First-principles data

Task: estimate the r²SCAN+rVV10 result for the ligand transfer F* + SiBr4 → Br* + SiFBr3, which hands Br to a top Al atom (originally bonded to 3 O and 3 F) on fluorinated α-Al2O3(0001), with 15.3 F per nm² (1.37 nm² cell) (remark: not checked against measurements; a surface atom is also pulled from its site; the product has a lower form).
Answer: reaction energy (from the separated reactants to the separated products) 2.34 eV and desorption energy of the gaseous product 0.41 eV

Task: estimate the optB88-vdW//rev-vdW-DF2 result for the reaction SiH3CH3* → CH3* + SiH3* on Ni-terminated δ-Ni2Si(100) (axes b < a < c) precovered with 5.7 Cl per nm² (1.05 nm² cell) (remark: not checked against measurements).
Answer: reaction energy (each species adsorbed separately) 0.20 eV

Q: What does rev-vdW-DF2//r²SCAN+rVV10 give for the ligand transfer Cl* + Al(CH3)3 → CH3* + AlCl(CH3)2, which hands CH3 to a top Co atom (originally bonded to 5 Cl) on CoCl2(10-14) (1.49 nm² cell) (remark: not checked against measurements; its electronic state is in doubt)?
A: The reaction energy (from the separated reactants to the adsorbed products, before desorption) is -1.25 eV and the desorption energy of the gaseous product is 1.63 eV.

Q: What does r²SCAN+rVV10//rev-vdW-DF2 give for the conversion of adsorbed CCHCH2CHCCHCHC and adsorbed oxygen into adsorbed CCHCHCHCCHCHC and adsorbed OH on Pt(111) (remark: not checked against measurements)?
A: The reaction energy (each species adsorbed separately) is 0.25 eV.

Task: estimate the optB88-vdW//rev-vdW-DF2 result for the surface reaction CH3CH2CHC(a) → CH3CHCHC(a) + H(a) on the Si termination of hexagonal MoSi2(10-11) (remark: not checked against measurements).
Answer: reaction energy (each species adsorbed separately) 0.26 eV

Task: estimate the r²SCAN+rVV10//rev-vdW-DF2 result for CH3CH2OH* → CH3CHOH* + H* on Ir(111) already carrying 2.9 × 10¹⁴ CH2CHCH2/cm² (periodic surface cell of 1.03 square nanometres) (remark: not checked against measurements).
Answer: reaction energy (each species adsorbed separately) -0.46 eV

Task: estimate the optB88-vdW//rev-vdW-DF2 result for Ni(CH3)Cl(a) + H(a) → NiCl(a) + CH4(a) on NiAl(100) (Al-terminated) (remark: this method puts whole depositions too far uphill).
Answer: reaction energy (each species adsorbed separately) 0.54 eV

Task: estimate the optB88-vdW//rev-vdW-DF2 result for the reaction ZrBr* + H* → Zr* + HBr* on Si-terminated ZrSi2(021) (axes c < a < b) (remark: this method puts whole depositions too far uphill).
Answer: reaction energy (each species adsorbed separately) 2.66 eV

Q: What does rev-vdW-DF2//r²SCAN+rVV10 give for the reaction PH2* + H* → PH* + H2(g) (elimination from an adsorbed fragment; the group's H leaves with the other site's H) at a threefold atom at the trench's edge and the dimer atom that it bears (Ga-PH2 and As-H) on otherwise clean (001) surface of GaAs in the β2(2×4) structure (2.55 nm² simulation cell) (remark: not checked against measurements; the path's product lies well above the lowest)?
A: The reaction energy (to the separated products) is 1.24 eV, the reaction energy (to the adsorbed products, before desorption) is 1.17 eV and the desorption energy of the gaseous product is 0.06 eV.

Q: What does r²SCAN+rVV10//rev-vdW-DF2 give for CH2CH* → CH2C* + H* on Si/Ti-terminated Ti5Si3(0001) (remark: not checked against measurements; run without spin, with rev-vdW-DF2's change with spin added; the program warned about an electronic state; an adsorbed atom has sunk below the surface)?
A: The reaction energy (each species adsorbed separately) is -1.00 eV.

Q: What does r²SCAN+rVV10 give for the reaction O-H* + NbCl5 → O-NbCl4* + HCl (first ligand exchange) on hydroxylated monoclinic HfO2(-111), with 2.3 terminal OH and 2.3 bridging OH per nm² (1.31 nm² cell) (remark: not checked against measurements; other bonds change too)?
A: The reaction energy (from the separated reactants to the adsorbed products, before desorption) is -2.32 eV.

Task: estimate the rev-vdW-DF2//r²SCAN+rVV10 result for the reaction Al(CH3)2* → AlCH3* + CH3* (decomposition of an adsorbed fragment; the group's CH3 moves to a surface In atom that is bonded to its site, and its Al atom bonds to a surface As atom that is two bonds from its site) at two bonded surface atoms (In-CH3 and As-Al(CH3)2) on InAs (110) surface, otherwise clean (1.57 nm² simulation cell) (remark: not checked against measurements; the surface rearranged as it relaxed).
Answer: reaction energy 0.51 eV and reaction energy (to the product, at the best site found) 0.12 eV